| formula | space group | case | theory | remark | result |
|---|---|---|---|---|---|
| ordered Sn₀.₃₇₅Ge₀.₅₆₂₅Si₀.₀₆₂₅ | Cm, #8 | - | DFT (r2SCAN) | - | mean density of states in a window of roughly ±0.4 eV centred on E_F 0.094 states/eV per atom |
| In2BiO5 | C2/c | (100) surface, 10.3 Å film | hybrid DFT (HSE06) | doubtful: it includes the strain energy of another functional's geometry | surface energy σ 1.1 J/m2 |
| Ag₂BaSb₂(110) | P4/nmm, #129 | 7.2 Å thick | DFT (PBEsol) | - | work function 4.1 eV |
| orthorhombic LaTiO3 | Pnma | (100) surface, 5.6 Å film | DFT (r2SCAN) | - | mean nearest-neighbor separation 2.007 Å; extent of the slab's atomic coordinates along the surface normal 4.660 Å; shortest interatomic contact 1.849 Å |